DFT results

With RPBE//rev-vdW-DF2, we obtain for CH3CH2I(ads) → C2H5(ads) + I(ads) on Ir(111) at a CO precoverage of 7.8 nm⁻² (lateral cell area: 1.03 nm²) (remark: the barrier may be too high, as the path starts above the reactants' lowest state; the layer rearranges into a higher form than its reference, and a lower one may exist; further bonds break past the saddle) a transition-state energy relative to that on the clean surface, both referenced to the gas phase of 1.89 eV.